Calculated properties

crystal & symmetry & system & method & DOS near E$_{F}$ (about ±0.2 eV) [states/eV per atom] & energy relative to the unstrained structure [meV atom⁻¹] & average in-plane normal stress (+ tensile, − compressive) [GPa] \\
\hline
antiperovskite La$_{3}$InN & Pm$\bar{3}$m, no. 221 & biaxial ε$_{∥}$ = +4.5%, (001) plane & r2SCAN & 0.457 & 44.34 & 5.422 \\